Ir2PtNiAl2 (P4mm) | DFT-PBEsol | volume: 13.2 Å³/atom
MgTiIrGa (F-43m) | DFT-PBEsol | hole mass (harmonic mean over directions): 0.708 m_e | shear modulus (Hill average): 60.51 GPa | Young's modulus (Hill average): 161.4 GPa | elastic constant C11: 190.7 GPa | elastic constant C12: 147.1 GPa
cubic La<sub>3</sub>CoSn (Pm-3m, #221) | hybrid DFT (HSE06) | calculated band gap: 0.00 eV
TiNiP (P63/mmc) | DFT (LDA) | calculated band gap: 0.00 eV
monoclinic AuPS<sub>2</sub> (Pm, #6), +1% equibiaxial strain in (100) | r2SCAN+D3(BJ) | lowest optical phonon at the zone centre (negative if imaginary): 104.7 cm⁻¹
monoclinic VBiO<sub>5</sub> (C2/c, #15), +1.5% biaxial (001) strain at constant perpendicular cell length | DFT (r2SCAN) (remark: doubtful) | static dielectric constant: 13.2
orthorhombic ordered RuCuZn<sub>1.5</sub>Cd<sub>0.5</sub> (Fmmm, #69), +2% biaxial (001) strain at constant perpendicular cell length | DFT-PBEsol | density of states within about 0.2 eV of the Fermi level: 0.459 states/eV per atom | energy relative to the unstrained cell: 12.18 meV/atom | mean in-plane stress, positive in tension: 6.759 GPa
Co3Ni (Pm-3m), at 4.5 GPa | DFT-PBEsol (remark: without LO-TO splitting) | highest zone-center phonon: 272 cm-1
orthorhombic HfAl<sub>2</sub> (Cmmm, #65) | BLYP | density of states within about 0.2 eV of the Fermi level: 0.345 states/eV per atom
La2NiZn (Amm2), -1.5% biaxial strain in the (001) plane | MS0 | volume: 24.7 Å³/atom
trigonal Sr<sub>2</sub>SeH<sub>2</sub> (P-3m1, #164) | BEEF-vdW | bulk modulus: 35 GPa
TiVNi (I4mm) | DFT-PBEsol | volume: 13.0 Å³/atom
BaSr2Bi2 (P-3m1), on the lattice of BaSr2Sb2 | B1WC | calculated smallest direct gap: 1.194 eV
monoclinic CsRbThSnS<sub>4</sub> (P2/m, #10) | mBEEF | calculated smallest direct gap: 2.294 eV
wurtzite BP, +1.5% equibiaxial strain in (11-20) | PET-OMAD-S (machine-learned potential) | energy relative to the unstrained cell: 6.521 meV/atom | mean in-plane stress, positive in tension: 5.856 GPa
Pd3Se2 (R32) | hybrid DFT (HSE06) | bulk modulus: 94 GPa
orthorhombic PtCuSbS<sub>2</sub> (Cmc2<sub>1</sub>, #36) | DFT-PBEsol | volume: 18.7 Å³/atom
orthorhombic ScPO<sub>4</sub> (Cmmm, #65) | hybrid DFT (HSE06) | calculated smallest direct gap: 3.075 eV
cubic Ba<sub>2</sub>CrNbO<sub>6</sub> (Fm-3m, #225) | hybrid DFT (HSE06) (remark: not the ground state) | electron effective mass: 0.60 m_e
Ga3AlNAs3 (Pmm2) | GW (G₀W₀@HSE06) | calculated smallest direct gap: 1.091 eV
orthorhombic GaAl<sub>2</sub>N<sub>3</sub> (Imm2, #44) | PET-OMat-S+D3(BJ) (machine-learned potential) | volume: 10.8 Å³/atom
orthorhombic ordered CdPbS<sub>1.5</sub>Se<sub>0.5</sub> (Pmm2, #25) | DFT-PBEsol | hole mass (harmonic mean over directions): 0.744 m_e
trigonal BS (P-3m1, #164) | hybrid DFT (HSE06) (remark: doubtful: it includes the strain energy of another functional's geometry) | energy relative to the R3m structure: -4.97 meV/atom
MnIr2 (Cmmm), +1.2% uniaxial strain along [010] | PBEsol+DMFT | largest lasting moment of a d shell in the paramagnet: 2.641 μB | largest instantaneous moment of a d shell: 3.116 μB